First-principles data

[GGA-PBEsol] AgAl7 [#10]: lowest optical phonon at the zone centre (negative if imaginary) = 71.40 cm⁻¹, electron-phonon coupling constant λ = 0.442, electrons' mean free path at 300 K = 13.34 nm
[GGA-PBEsol] Sr5Ga [#123]: density of states within about 0.2 eV of the Fermi level = 1.056 states/eV per atom, shear modulus (Hill average) = 10.61 GPa, Young's modulus (Hill average) = 26.20 GPa, elastic constant C11 = 36.42 GPa, elastic constant C12 = 3.14 GPa, elastic constant C13 = 10.78 GPa
[MS-PBEl] KGaTe2 [#140]: calculated band gap = 1.0 eV
[GGA-PBEsol] ε-FeSi-type nickel monosilicide, -1.2% uniaxial strain along [111]: calculated band gap = 0.0 eV; vs experiment: unstrained NiSi (Pnma): band gap 0 eV (metallic, no gap)
[HSE06+D3] In2Se2BrI [Cm], on the lattice of In2Te2BrI: lowest optical phonon at the zone centre (negative if imaginary) = 27.48 cm⁻¹
[GGA-PBEsol] Sr2Y2AgAuSe6 [#38]: longitudinal speed of sound in a polycrystal = 3.391 km/s, transverse speed of sound in a polycrystal = 1.599 km/s, elastic Debye temperature = 184.4 K
[PET-OMat-S+D3(BJ) (machine-learned potential)] Sc2GaAlN4 [#12], at 8 GPa: volume = 10 Å³/atom
[r2SCAN+rVV10] trigonal GST-147, +1.5% uniaxial strain along [11-20]: calculated band gap = 0.3 eV; vs experiment: GeSb4Te7 (amorphous): optical gap 0.5 eV (film, optical transmission)
[r²SCAN] GeSi7 [#215], +1.2% uniaxial strain along [111]: volume = 21 Å³/atom
[vdW-DF3-opt1] BeMg3SeTe3 [Cm]: volume = 29 Å³/atom
[GGA-PBEsol] Ga5P2AsBi2 [C2]: lowest optical phonon at the zone centre (negative if imaginary) = 56.27 cm⁻¹
[r²SCAN] zinc metagermanate ilmenite: static dielectric constant = 14